## (110) Hf4PdCu surface (space group P4/mmm, No. 123), film thickness 4.5 Å
r²SCAN+D3(BJ)-ATM results
calculated band gap: 0.0 eV

## (11-20) Y3ScC2Se2 surface (space group P3m1, No. 156), film thickness 5.5 Å
HSE06 results
electron affinity: 3.0 eV

## (110) Cs2TlMnCl6 surface (space group Fm-3m, No. 225), film thickness 14.9 Å
r2SCAN results
density of states within about 0.2 eV of the Fermi level: 0.161 states/eV per atom
spin polarisation near the Fermi level: 100 %
largest spin moment on one atom: 4.228 μB

## ScBi2SbTe6 (space group Pm, No. 6), 2D sheet, layer count 1
HSE06+D3 results
cleavage energy: 0.2 J/m2

## ordered Mg0.2Zn0.2Cd0.6S0.2Te0.8 (space group Cc, No. 9)
r2SCAN results
mean electron effective mass: 0.13 m_e

## Sc3GaAlN5 (space group Imm2), (010) surface, 6.6 Å film
r2SCAN results
ionization energy: 4.2 eV

## ordered InP0.25As0.75 (space group R-3m, No. 166)
PBEsol results
density of states within about 0.2 eV of the Fermi level: 0.558 states/eV per atom

## Cu2CdGeSe4 (space group Pc), Al substituting for Cd, 1 in 4
r2SCAN results
substitution energy: 0.2 eV

## BaSrPdAl (space group R3m, No. 160), neutral Al_Pd defect, 28 atoms per supercell
r²SCAN+SOC results
density of states within about 0.4 eV of the Fermi level: 0.853 states/eV per atom

## trirutile Ta2VO6
HSE06 results
remark: not the ground state
calculated widest gap near the Fermi level: 1.324 eV
calculated gap between filled and empty levels: 1.324 eV
largest spin moment on one atom: 2.302 μB

## ordered BaAl0.5Ga1.5Se4 (space group Pm, No. 6)
PBEsol results
longitudinal speed of sound in a polycrystal: 3.292 km/s
transverse speed of sound in a polycrystal: 1.851 km/s
elastic Debye temperature: 201.3 K

## Cs2Hg3Se4 (space group C2/m, No. 12)
PBEsol results
calculated widest gap near the Fermi level: 1.112 eV
calculated gap between filled and empty levels: 1.112 eV
measured: Cs2Hg3Se4 (Ibam): band gap = 2.1 eV